Simulation summary

thiospinel CuRh$_2$S$_4$ | r²SCAN | logarithmic moment ω$_{log}$ of the Eliashberg spectral function at the r2SCAN level 16.0 meV | defect-free London length λ$_L$ 133 nm | ξ$_{clean}$ (r²SCAN) 48 nm | superconducting gap variation over the Fermi surface (r2SCAN) 28 % | electron–phonon coupling constant times mean square phonon energy in r2SCAN 324 meV²
YZrNbH$_3$ in P4/nmm, tetragonal | r²SCAN | logarithmic moment ω$_{log}$ of the Eliashberg spectral function at the r2SCAN level 17.2 meV | clean-limit London penetration depth (r2SCAN) 61 nm | ξ$_{clean}$ (r²SCAN) 100 nm | superconducting gap variation over the Fermi surface (r2SCAN) 56 % | electron–phonon coupling constant times mean square phonon energy in r2SCAN 670 meV² | defect-free depairing current density j$_{dp}$ 27 MA/cm²
Li3Hg3Nb2O4 in P-3m1 | r²SCAN | logarithmic moment ω$_{log}$ of the Eliashberg spectral function at the r2SCAN level 4.6 meV | clean-limit London penetration depth (r2SCAN) 55 nm | ξ$_{clean}$ (r²SCAN) 3736 nm | λ⟨ω²⟩ 55 meV²
Sr$_2$NiCu in P6$_3$/mmc, hexagonal | r²SCAN | logarithmic moment ω$_{log}$ of the Eliashberg spectral function at the r2SCAN level 11.5 meV | λ⟨ω²⟩ 35 meV²
LiMgPdSi in F$\bar{4}$3m, cubic | r²SCAN | logarithmic moment ω$_{log}$ of the Eliashberg spectral function at the r2SCAN level 16.4 meV | clean-limit London penetration depth (r2SCAN) 36 nm | ξ$_{clean}$ (r²SCAN) 1607 nm | electron–phonon coupling constant times mean square phonon energy in r2SCAN 247 meV²
YRh$_3$B$_2$ in P6/mmm, hexagonal | r²SCAN | logarithmic moment ω$_{log}$ of the Eliashberg spectral function at the r2SCAN level 13.5 meV | clean-limit London penetration depth (r2SCAN) 53 nm | ξ$_{clean}$ (r²SCAN) 100 nm | superconducting gap variation over the Fermi surface (r2SCAN) 96 % | electron–phonon coupling constant times mean square phonon energy in r2SCAN 429 meV²
Nb12Ge3Sb in Fm-3 | r²SCAN | logarithmic moment ω$_{log}$ of the Eliashberg spectral function at the r2SCAN level 17.0 meV | clean-limit London penetration depth (r2SCAN) 103 nm | ξ$_{clean}$ (r²SCAN) 4 nm | superconducting gap variation over the Fermi surface (r2SCAN) 32 % | electron–phonon coupling constant times mean square phonon energy in r2SCAN 548 meV²
Li2PdAs in F-43m | r²SCAN | logarithmic moment ω$_{log}$ of the Eliashberg spectral function at the r2SCAN level 10.6 meV | clean-limit London penetration depth (r2SCAN) 45 nm | ξ$_{clean}$ (r²SCAN) 146 nm | superconducting gap variation over the Fermi surface (r2SCAN) 28 % | electron–phonon coupling constant times mean square phonon energy in r2SCAN 215 meV²